Task: estimate the PBEsol+SOC result for tetragonal YFe2C2 in I4/mmm, tetragonal.
Answer: density of states within about 0.2 eV of the Fermi level 0.515 states/eV per atom

Q: What does HLE17 give for rhombohedral CuSnBi in R-3m, rhombohedral (remark: doubtful)?
A: The density of states within about 0.2 eV of the Fermi level is 0.372 states/eV per atom.

Q: What does DFT-PBEsol give for tetragonal Nb3Au2 in I4/mmm, tetragonal (under biaxial strain of -1% in the (001) plane)?
A: The density of states within about 0.2 eV of the Fermi level is 0.686 states/eV per atom, the energy relative to the unstrained cell is 3.301 meV/atom and the mean in-plane stress, positive in tension is -2.943 GPa.

Task: estimate the rev-vdW-DF2 result for trigonal TaPtSe4 in P-3m1, trigonal.
Answer: density of states within about 0.2 eV of the Fermi level 0.392 states/eV per atom

Q: What does AM05 give for Cd7Cu in Cmmm?
A: The density of states within about 0.2 eV of the Fermi level is 0.285 states/eV per atom.

Task: estimate the HSE06+D3(BJ) result for TaMoS2Se2 in R3m.
Answer: density of states within about 0.2 eV of the Fermi level 0.290 states/eV per atom

Q: What does TM give for tetragonal ZrTiSi in I4/mmm, tetragonal?
A: The density of states within about 0.2 eV of the Fermi level is 0.920 states/eV per atom.

Task: estimate the vdW-DF result for rhombohedral Ge3Te4 in R-3m, rhombohedral (under 4 GPa).
Answer: density of states within about 0.2 eV of the Fermi level 0.485 states/eV per atom